First-principles data

formula & symmetry & case & lab value & theory & remark & result \\
\hline
Ti$_{3}$AgS$_{3}$ & P6$_{3}$/mmc & - & - & DFT-LDA & - & density of states within about 0.4 eV of the Fermi level 0.883 states/eV per atom \\
MnFe2Si & R-3m & -3% biaxial strain in the (11-20) plane, other dimensions held & - & DFT (PBE) & doubtful & density of states within about 0.4 eV of the Fermi level 0.718 states/eV per atom; largest spin moment on one atom 2.441 μB; energy relative to the unstrained cell 37.86 meV/atom; mean in-plane stress, positive in tension -19.89 GPa \\
Ta$_{2}$W$_{3}$VC$_{6}$ & Cm & -3% biaxial strain in the (010) plane & - & DFT (PBEsol) & - & density of states within about 0.4 eV of the Fermi level 0.506 states/eV per atom; energy relative to the unstrained cell 49.48 meV/atom; mean in-plane stress, positive in tension -25.52 GPa \\
monoclinic ReMo$_{3}$S$_{5}$Se$_{3}$ & Cm & +1.2% (100) biaxial strain & - & GFN1-xTB (tight binding) & - & density of states within about 0.4 eV of the Fermi level 0.256 states/eV per atom \\
ordered W$_{0.75}$Mo$_{0.25}$Fe$_{2}$ & P3m1 & +1% biaxial strain in the (10-10) plane & - & DFT (PBE) & doubtful & density of states within about 0.4 eV of the Fermi level 1.143 states/eV per atom; spin polarisation near the Fermi level 9.10 %; largest spin moment on one atom 1.345 μB; energy relative to the unstrained cell 3.348 meV/atom; mean in-plane stress, positive in tension 4.452 GPa \\
NiS & Fm$\bar{3}$m & +4.5% uniaxial strain along [111], other dimensions held & unstrained NiS (B8 (NiAs type), P63/mmc): ordered moment = 1.5 μB (for Ni, at 0 K) & DFT-LDA & - & density of states within about 0.4 eV of the Fermi level 0.832 states/eV per atom; largest spin moment on one atom 0.000 μB \\
TaW$_{3}$S$_{2}$Se$_{6}$ & Pm & -0.75% uniaxial strain along [001] & - & DFT-LDA & - & density of states within about 0.4 eV of the Fermi level 0.257 states/eV per atom; energy relative to the unstrained cell 0.292 meV/atom; uniaxial stress, positive in tension -0.660 GPa \\
Sn & P4/nmm & +2% uniaxial strain along [001], other dimensions held & - & DFT (PBEsol) & - & density of states within about 0.4 eV of the Fermi level 0.544 states/eV per atom; highest zone-centre vibration of the computed cell 105.1 cm⁻¹; energy relative to the unstrained cell 22.45 meV/atom; uniaxial stress, positive in tension 0.922 GPa \\
VO$_{2}$ & I4$_{1}$/amd & - & - & MS2 & - & density of states within about 0.4 eV of the Fermi level 0.406 states/eV per atom; spin polarisation near the Fermi level 99.98 %; largest spin moment on one atom 1.100 μB \\
Na$_{2}$Hf$_{3}$Cl$_{8}$ & R$\bar{3}$m & - & - & DFT-LDA & - & density of states within about 0.4 eV of the Fermi level 0.363 states/eV per atom \\
Pt$_{2}$AuCuAl$_{12}$ & P3m1 & at 20 GPa & - & rSCAN & - & density of states within about 0.4 eV of the Fermi level 0.298 states/eV per atom \\
ordered Pt$_{5}$TlAs$_{0.5}$P$_{0.5}$ & Pmmm & - & - & revPBE & - & density of states within about 0.4 eV of the Fermi level 0.242 states/eV per atom \\
NiSi & Pnma & on the lattice of PtSi & - & DFT (PBE) & - & density of states within about 0.4 eV of the Fermi level 0.407 states/eV per atom \\
WTiO4 & Pmn21 & +2% biaxial strain in the (001) plane & - & DFT-LDA & - & density of states within about 0.4 eV of the Fermi level 0.442 states/eV per atom \\
ordered PdSe$_{0.5}$S$_{1.5}$ & Pc & -0.8% biaxial strain in the (001) plane & - & rev-vdW-DF2 & - & density of states within about 0.4 eV of the Fermi level 0.189 states/eV per atom; energy relative to the unstrained cell 1.125 meV/atom; mean in-plane stress, positive in tension -1.046 GPa \\
ordered NiGe$_{0.625}$Si$_{0.375}$ & Pm & +3% shear strain between [100] and [010] & - & DFT (PBE) & - & density of states within about 0.4 eV of the Fermi level 0.315 states/eV per atom; energy relative to the unstrained cell 4.116 meV/atom; shear stress 3.308 GPa \\